With r2SCAN+rVV10, we obtain for Lu6WO12 (lutetium tungsten oxide) (space group No. 148) a shear modulus of elasticity of 78 GPa and a Young modulus of 202 GPa. With DFT (r2SCAN), we obtain for the (10-1) face of Na2NiO3 (sodium nickel oxide) (space group No. 12) (NM calculation) a specific surface energy of 0.8 J m⁻².